Q: What does an independent-particle absorption spectrum (r2SCAN+rVV10, shifted to HSE06's gap) give for CaB2O4 [Pbcn]?
A: The double refraction for 589 nm light is 0.107, the index of refraction n for 589 nm light is 1.65 and the computed absorption onset relative to the band gap is 0.25 eV.

Task: estimate the an independent-particle absorption spectrum (r2SCAN, shifted to HSE06's gap) result for Ba2OTe [P4/nmm].
Answer: double refraction for 589 nm light 0.089, index of refraction n for 589 nm light 2.32 and computed absorption onset relative to the band gap 0.22 eV